Calculations on Na2HgCdF8 (space group P-1, no. 2) with DFT (r2SCAN) yield a net magnetic moment of 0.00 μB per atom.
With DFT (r2SCAN), we obtain for CdCoIO6 (space group P312, no. 149) a hole mass (in the ab plane) of 12 m_e and a hole mass (along c) of 14 m_e.
Calculations on Y3O3Se (space group R-3, no. 148) with DFT (r2SCAN) yield a bulk modulus of 106 GPa.
Calculations on K3NbO3S (space group P21/m, no. 11) with DFT (r2SCAN) yield a mean electron effective mass of 0.61 electron masses.
Calculations on ZrTiRu (space group Imma, no. 74) with DFT (r2SCAN) yield an elastic constant (C11) of 221 GPa, an elastic constant (C12) of 99.8 GPa, an elastic constant (C13) of 130 GPa, an elastic constant (C22) of 266 GPa, an elastic constant (C23) of 150 GPa and an elastic constant (C33) of 244 GPa.
Calculations on Cu2GeF6 (space group P42/mnm, no. 136) with DFT (r2SCAN) yield a net magnetic moment of 0.00 μB per atom.
With r²SCAN+rVV10, we obtain for Ag3At2Cl (space group Imm2, no. 44) a volume of 28.7 Å³ per atom.
Calculations on Mg2PtSi2 (space group P4/mbm, no. 127) with DFT (r2SCAN) yield a colour CIELAB (L*) of 74, a colour CIELAB (a*) of 3, a colour CIELAB (b*) of 4 and a colour CIELAB (C*) of 4.